Calculated properties

DFT (r2SCAN) gives a nearest-neighbor Cd(In)–N(P) pair in indium(III) phosphide (charge -1, atom: N with 3 In at 2.20 to 2.21 Å and 1 Cd at 2.30 Å, part of the defect) a ground-state q_Bader(N) of -1.27 e.
TASK gives O-vacancy defect near the interface of an amorphous ZrO2 film on amorphous SiO2 (a-ZrO2 side, 0.6 Å from interface 2, local coordination 1 Si + 2 Zr) (remark: one site in one model; a metastable level in HSE06; a nearby site is lower; a lower state of another sort isn't counted; includes a wider rearrangement of the stack; the same calculation in HSE06 missed its lab check) a Fermi level above the amorphous ZrO2 VBM at which charge states +1 and 0 have equal formation energy of 2.29 eV.
r²SCAN ΔSCF on r²SCAN+rVV10 geometries gives a Xe atom (no bond to the surface) of reacted XeF2 (split into Xe (with no bond to the surface) and 2 × F (on Al)) on adsorbate-free Al(111) (surface coverage 0.91 nm⁻²) (remark: not checked against measurements; other products may be lower) an E_B(Xe 3d5/2) + Φ(adsorbate-free surface) − E_B(Xe 3d5/2 of Xe bonded to 2 F in gas-phase XeF2) of -5.30 eV, a Xe 3d5/2 binding-energy shift excluding final-state relaxation, with the pre-adsorption surface work function added (reference: Xe bonded to 2 F in gas-phase XeF2) of -3.71 eV and a final-state (FS) term of the Xe 3d5/2 CLS (ref. Xe bound to 2 F in XeF2 gas, adsorbate-free surface WF added) of -1.59 eV.
optB88-vdW//rev-vdW-DF2 predicts that the reaction Al(N(CH3)2)2(dmap)* → Al(N(CH3)2)2* + dmap* on Al-terminated Ni2Al3(10-11) (dmap: 1-dimethylamino-2-propoxide) (remark: the same calculation in rev-vdW-DF2 missed its lab check; the barrier may be too low, as DFT didn't follow the whole path) has an energy barrier for the surface reaction from the adsorbed initial state of 0.58 eV and a transition-state energy referenced to the vapour-phase reactant of -2.59 eV.